Simulation summary

## rhombohedral Cu2 Pd2 Sn1 Zn3 (R-3m), wavelength: 800, thickness: 10
PBEsol results
lowest plasma energy E_p over electric-field directions: 7.49 eV
reflectivity at 800 nm: 90 %
−Re(ε)/Im(ε) at a wavelength of 800 nm: 4.00
L*: 76
colour coordinate a*: 10
CIELAB yellow-blue coordinate b*: 5

## NeHg2SbF6 (P2/m)
r2SCAN+rVV10 results
lowest plasma energy E_p over electric-field directions: 0.07 eV
fraction of incident solar radiation absorbed by a flat surface: 66 %
−Re(ε)/Im(ε) at a wavelength of 633 nm: 0.00
reflectivity at 633 nm: 36 %

## hexagonal Ag1 Au1 Ra1 (P-6m2), wavelength: 633, thickness: 10
r²SCAN results
lowest plasma energy E_p over electric-field directions: 3.09 eV
plasma frequency anisotropy ω_p,mid/ω_p,max along the principal axes: 1
reflectivity at 633 nm: 54 %
−Re(ε)/Im(ε) at a wavelength of 633 nm: 0.30
L*: 80
colour coordinate a*: -4

## Ta3W5ReRu (P4mm), wavelength: 633, thickness: 10
PBE results
lowest plasma energy E_p over electric-field directions: 3.22 eV
reflectivity at 633 nm: 58 %
−Re(ε)/Im(ε) at a wavelength of 633 nm: 0.03
L*: 79
colour coordinate a*: 3
CIELAB yellow-blue coordinate b*: 0.00

## rhombohedral Li3 Pd2 Si2 Zn1 (R3m)
r²SCAN results
lowest plasma energy E_p over electric-field directions: 6.92 eV
fraction of incident solar radiation absorbed by a flat surface: 26 %
−Re(ε)/Im(ε) at a wavelength of 633 nm: 3.69
reflectivity at 633 nm: 85 %
visible light transmittance of a film 10 nm thick: 74 %

## tetragonal Na1 Te3 (P4/nmm)
r2SCAN+rVV10 results
lowest plasma energy E_p over electric-field directions: 0.26 eV
fraction of incident solar radiation absorbed by a flat surface: 30 %
−Re(ε)/Im(ε) at a wavelength of 633 nm: 0.00
reflectivity at 633 nm: 73 %

## SrNi2Sb2 (I4/mmm)
r2SCAN+rVV10 results
lowest plasma energy E_p over electric-field directions: 4.39 eV
fraction of incident solar radiation absorbed by a flat surface: 48 %
−Re(ε)/Im(ε) at a wavelength of 532 nm: 0.12
reflectivity at 532 nm: 46 %
visible light transmittance of a film 10 nm thick: 39 %
variation of reflectance R with polarisation at 532 nm: 4 points

## tetragonal Ba1 Nb2 O6 Sr1 (P4/mmm)
r²SCAN results
lowest plasma energy E_p over electric-field directions: 4.73 eV
fraction of incident solar radiation absorbed by a flat surface: 36 %
−Re(ε)/Im(ε) at a wavelength of 633 nm: 4.20
reflectivity at 633 nm: 79 %
visible light transmittance of a film 10 nm thick: 97 %
variation of reflectance R with polarisation at 633 nm: 1 points